crystal & space group & system & functional & remark & strain normal to the shear plane at 28% shear strain [%] \\
\hline
Nb & Im-3m & in shear on (112) along [11-1], other stresses relaxed & r2SCAN & the structure may change to another form before the highest stress & 6.3 \\